| Compound | Symmetry | System | Functional | Film's refractive index n at 388 nm | Film's extinction coefficient k at 388 nm |
|---|---|---|---|---|---|
| NiSi5P4 | I-4 | gap: HSE06, wavelength: 388, period: 106, width: 32, height: 159 | r2SCAN with the gap of HSE06, with independent particles | 3.87 | 2.45 |